Computed values

r2SCAN+D3(BJ)-ATM run on (010) Ca4AuAgN2 surface (#38), 8.8 Å thick finished: surface energy = 1.32 J/m2
HSE06 run on Li2CdSiTe2Se2 (#5) finished: density = 4.369 g/cm³, mean distance to the nearest neighbour = 2.456 Å, lattice constant a = 13.32 Å, lattice constant b = 5.994 Å, lattice constant c = 5.956 Å, β of the conventional cell = 114.9 °
PBEsol run on InAl4P2As3 (Cm), neutral As vacancy (site 3 of 3), 30-atom cell (remark: doubtful) finished: net spin moment of the cell = 0.320 μB, largest spin moment on one atom = 0.030 μB
PBEsol+DMFT run on (001) Fe2Ge surface (#139), 11.6 Å thick finished: largest lasting moment of a d shell in the paramagnet = 1.954 μB, largest instantaneous moment of a d shell = 2.397 μB
HSE06 run on (101) HfTa2Ge2 surface (#127), 12.5 Å thick (remark: doubtful: it includes the strain energy of another functional's geometry) finished: surface energy = 2.46 J/m2
HSE06 run on Nb3Te (Pm-3n), S substituting for Te, 1 in 16 finished: density of states within about 0.4 eV of the Fermi level = 0.445 states/eV per atom
PET-OMat-S (machine-learned potential) run on Cd4Hg3Se2Te5 (#1), neutral Cd monovacancy (site 4 of 4), 28-atom cell, μi = μi(pure element) finished: formation energy = 2.23 eV
HSE06 run on NbTe2, Fe on the Nb site in a sheet, 1 out of 12 finished: largest spin moment on one atom = 3.098 μB
PBEsol run on (101) CoSn2 surface (#140), 4.1 Å thick finished: work function = 4.47 eV
DD-r2SCANH run on Ag2AlBS4 (I-4), Ga substituting for B, 1 in 5 finished: computed widest gap near the Fermi level = 3.561 eV, computed gap between filled and empty levels = 3.561 eV
r2SCAN run on (101) Ca5Ag4Zn surface (#123), 7.2 Å thick finished: density of states within about 0.2 eV of the Fermi level = 0.590 states/eV per atom
GW (G0W0@r2SCAN) run on Al2O3 (#8), neutral O monovacancy (2-fold site), cell size N_atoms = 30 finished: computed widest gap near the Fermi level = 6.432 eV, computed gap between filled and empty levels = 6.432 eV [measured: undoped Al2O3 (phase not stated): band gap = 8.8 eV]
PBEsol run on Pt13Ni3 (#38) finished: density of states within about 0.4 eV of the Fermi level = 1.488 states/eV per atom, spin polarisation near the Fermi level = -22.07 %, largest spin moment on one atom = 0.826 μB
r2SCAN+SOC run on Ta3Mo (Pmma), (100) surface, 9.2 Å film finished: work function = 4.79 eV
r2SCAN+D3(BJ)-ATM run on (100) InGa2As3 surface (#5), 18.4 Å thick finished: ionization potential = 5.06 eV
MACE-MPA-0 (machine-learned potential) run on PbTiO3 (#11), neutral Pb monovacancy, 30-atom cell, μi = μi(pure element) finished: formation energy = 2.88 eV
LDA+U run on InGaSeTe (#186), Zn on the In site, 1 out of 8 (remark: doubtful) finished: net spin moment of the cell = 0.407 μB, largest spin moment on one atom = 0.021 μB
LDA run on LiTaCoAl (F-43m), (110) surface, 16.6 Å film (remark: doubtful: it includes the strain energy of another functional's geometry) finished: surface energy = 2.48 J/m2
SevenNet-0 (machine-learned potential) run on TbSeO3Cl (#62) finished: volume = 19.6 Å³/atom
PBEsol run on MoPd3 (#139), neutral Mo monovacancy, cell size N_atoms = 36 finished: density of states within about 0.4 eV of the Fermi level = 0.777 states/eV per atom
HSE06 run on (010) IrPtGe2 surface (#11), 3.7 Å thick finished: density of states within about 0.2 eV of the Fermi level = 0.446 states/eV per atom
optPBE-vdW run on ZrAgAl (I4mm), (110) surface, 10.7 Å film (remark: doubtful: it includes the strain energy of another functional's geometry) finished: surface energy = 1.47 J/m2
HSE06 run on Mn2Sn3O8 (#12) finished: shortest distance between two atoms = 2.026 Å
SG4 run on (001) Y2GeSb surface (#63), 8.2 Å thick finished: work function = 3.46 eV
vdW-DF-cx run on Al7P2As3Sb2 (R3m), Si substituting for P (site 2 of 2), 1 in 8 (remark: doubtful: the moment doesn't fit the electron count, so bands are partly filled on this k-mesh) finished: net spin moment of the cell = 0.557 μB, largest spin moment on one atom = 0.040 μB
r2SCAN run on TiNb5Mo6 (Immm) finished: density of states within about 0.4 eV of the Fermi level = 0.858 states/eV per atom
SCAN+rVV10 run on Zr4AuGe (#124) finished: computed band gap = 0.00 eV
r2SCAN+SOC run on Zr6GeSb2 (#157), neutral Sb monovacancy, 27-atom cell, μi = μi(pure element) (remark: doubtful: it includes the strain energy of another functional's geometry) finished: formation energy = 4.41 eV
r2SCAN run on SrCuBiSe3 (#2), neutral Se monovacancy (5-fold site), cell size N_atoms = 36 finished: mean outward shift of the defect site's first shell of neighbours = -0.071 Å, largest shift of a host atom = 0.369 Å
PBEsol run on Ti2Ru3Ga (#164) finished: volume = 13.8 Å³/atom
r2SCAN+D3(BJ)-ATM+SOC run on ScTlGeBr6 (#149) finished: computed band gap = 2.82 eV
HSE06 run on Ba2MgAu6Si (R-3m) finished: density of states within about 0.4 eV of the Fermi level = 0.359 states/eV per atom